First-principles data

According to optB86b-vdW, Al2AuPd3Mg4 (#5) (remark: doubtful: it includes the strain energy of another functional's geometry) has an energy of mixing from Mg2Pd2Al and Mg2Au2Al in the Immm structure of -8.596 meV/atom.